formula & symmetry & system & functional & remark & E − E(FM start) [meV per Co atom] \\
\hline
WCo$_2$ & Fd$\bar{3}$m, cubic & AFM, alternating (001) planes & DFT-r2SCAN & doubtful: it includes the strain energy of another functional's geometry & 93.40 \\
LaCoPtSi2 & P4/nmm & no spin & DFT-HSE06 & doubtful: it includes the strain energy of another functional's geometry & 211.0 \\
CoPt$_7$ & Fm$\bar{3}$m, cubic & AFM, alternating (111) planes & DFT-r2SCAN & doubtful & 48.95 \\
Sr$_2$CoO$_3$Cl & P4/nmm, tetragonal & spin polarisation off & r2SCAN+rVV10 & doubtful: the run may have ended in a false, metastable or unconverged electronic or spin state & -13.63 \\
CoGaB2O6 & R-3 & spins alternating (0001) planes & DFT-r2SCAN & doubtful: it includes the strain energy of another functional's geometry & 363.8 \\
La2Co2SiGeP2 & P21/m & spins alternating (010) planes & DFT-HSE06 & doubtful: it includes the strain energy of another functional's geometry & 43.23 \\
Co3GeSi & Cmcm & no spin & WC & doubtful: it includes the strain energy of another functional's geometry & 12.86 \\
Nb$_2$CoAl$_4$ & Cm, monoclinic & spin polarisation off & AM05 & doubtful: it includes the strain energy of another functional's geometry & -44.08 \\
beta-CoB$_4$O$_7$ & - & AFM, alternating (001) planes & DFT-r2SCAN & doubtful & -3.19 \\
CoSeS & Pmn2$_1$, orthorhombic & AFM, alternating (110) planes & optPBE-vdW & doubtful: it includes the strain energy of another functional's geometry & 2.69 \\
CoAuAgSn$_2$ & P3m1, trigonal & AFM, alternating (10$\bar{1}$1) planes & DFT-r2SCAN & doubtful: it includes the strain energy of another functional's geometry & 15.93 \\
ZrPt$_5$Co$_2$ & I4/mmm, tetragonal & AFM, alternating (001) planes & HSE12s & doubtful: it includes the strain energy of another functional's geometry & -23.74 \\
TaCo5 & Cmmm & spins alternating (100) planes & GAM & doubtful: it includes the strain energy of another functional's geometry & 211.7 \\
Co$_5$Pd$_2$ & Immm, orthorhombic & AFM, alternating (110) planes & DFT-PBEsol & doubtful & 202.9 \\
CoAu$_3$In$_3$Sn & Pmm2, orthorhombic & spin polarisation off & DFT (LDA) & doubtful: it includes the strain energy of another functional's geometry & 4.21 \\
dhcp Co & P63/mmc & no spin & RPA@PBEsol & doubtful: it includes the strain energy of another functional's geometry & 276.2 \\
LaCo2P & Cmmm & no spin & optB88-vdW & doubtful: it includes the strain energy of another functional's geometry & 1.89 \\
Ba$_2$CoPO$_6$ & Fm$\bar{3}$m, cubic & AFM, alternating (111) planes & DFT (LDA) & doubtful: it includes the strain energy of another functional's geometry & -9.59 \\
double perovskite La$_2$CoPtO$_6$ & - & spin polarisation off & DFT-r2SCAN & doubtful: it includes the strain energy of another functional's geometry & 902.0 \\
WCoPt$_2$ & I4/mmm, tetragonal & AFM, alternating (110) planes & SOGGA11 & doubtful: it includes the strain energy of another functional's geometry & -0.88 \\
CoPd$_2$ & C2/m, monoclinic & spin polarisation off & DFT-HSE06 & doubtful: it includes the strain energy of another functional's geometry & 2117 \\
TaCo8 & I4/mmm & no spin & optPBE-vdW & doubtful: it includes the strain energy of another functional's geometry & 96.45 \\
Co4Ga & I4/m & no spin & DFT (LDA) & doubtful: it includes the strain energy of another functional's geometry & 20.13 \\
Co3Si & Pm-3m & spins alternating (111) planes & HSE12s & doubtful: it includes the strain energy of another functional's geometry & 301.6 \\